Crystal & Symmetry & System & Theory & Result \\
\hline
Hf3NbN4 & C2/m & -2.4% biaxial strain in the (010) plane & DFT-PBEsol & density of states within about 0.2 eV of the Fermi level 0.322 states/eV per atom; mean in-plane stress, positive in tension -14.96 GPa \\
ordered Ga$_{0.5}$Al$_{0.5}$ & R$\bar{3}$m & under biaxial strain of -3% in the (0001) plane & PBE+D4 & density of states within about 0.2 eV of the Fermi level 0.388 states/eV per atom \\
β-tungsten monoboride & - & [001] axis strained by +1.5%, remaining dimensions unchanged & rev-vdW-DF2 & density of states within about 0.2 eV of the Fermi level 0.400 states/eV per atom; mean Fermi velocity 6.619 10⁵ m/s \\
BaAlSi & P$\bar{6}$m2 & - & rSCAN & density of states within about 0.2 eV of the Fermi level 0.466 states/eV per atom; mean Fermi velocity 4.951 10⁵ m/s \\
ZrHf$_2$Nb$_2$N$_5$ & Imm2 & at the lattice parameters of ZrRu$_2$Nb$_2$N$_5$ & DFT-PBE & density of states within about 0.2 eV of the Fermi level 0.390 states/eV per atom \\
TiReSe$_3$Te & P3m1 & at p = 6 GPa & rev-vdW-DF2 & density of states within about 0.2 eV of the Fermi level 0.894 states/eV per atom \\
IrPtNi$_2$Si$_4$ & Pm & under biaxial strain of +2.4% in the (100) plane & DFT (LDA) & density of states within about 0.2 eV of the Fermi level 0.340 states/eV per atom \\
LaRhGe$_3$ & I4mm & under biaxial strain of +3% in the (110) plane & optB88-vdW & density of states within about 0.2 eV of the Fermi level 0.315 states/eV per atom; energy relative to the unstrained cell 16.88 meV/atom; mean in-plane stress, positive in tension 4.150 GPa \\
cubic niobium(III) nitride & - & - & DFT-r2SCAN & density of states within about 0.2 eV of the Fermi level 0.439 states/eV per atom; mean Fermi velocity 8.754 10⁵ m/s \\
NbZrO$_4$ & P$\bar{4}$m2 & - & BLYP & density of states within about 0.2 eV of the Fermi level 0.676 states/eV per atom \\
ZrTaC$_2$ & R$\bar{3}$m & [0001] axis strained by +2.4%, remaining dimensions unchanged & rev-vdW-DF2 & density of states within about 0.2 eV of the Fermi level 0.287 states/eV per atom; mean Fermi velocity 7.277 10⁵ m/s; energy relative to the unstrained cell 10.81 meV/atom; uniaxial stress, positive in tension 11.96 GPa \\
SnCd$_3$Se$_2$Te$_2$ & C2/m & under biaxial strain of +1% in the (001) plane & DFT-PBEsol & density of states within about 0.2 eV of the Fermi level 0.131 states/eV per atom; energy relative to the unstrained cell 1.416 meV/atom; mean in-plane stress, positive in tension 0.976 GPa \\
ordered W$_{0.5}$Mo$_{0.5}$Co$_3$ & P$\bar{6}$m2 & - & DFT-PBEsol & density of states within about 0.2 eV of the Fermi level 0.901 states/eV per atom; spin polarisation near the Fermi level -1.59 %; largest spin moment on one atom 0.246 μB \\
Pb$_3$Ge$_5$ & P3m1 & - & DFT-PBEsol & density of states within about 0.2 eV of the Fermi level 0.329 states/eV per atom \\
Cu$_2$GaAl$_2$ & P3m1 & at p = 6 GPa & LDA (VWN) & density of states within about 0.2 eV of the Fermi level 0.280 states/eV per atom \\
Pd$_2$AgRu & Fm$\bar{3}$m & - & DFT (LDA) & density of states within about 0.2 eV of the Fermi level 1.214 states/eV per atom; mean Fermi velocity 2.265 10⁵ m/s; spin polarisation near the Fermi level -23.97 %; largest spin moment on one atom 1.495 μB \\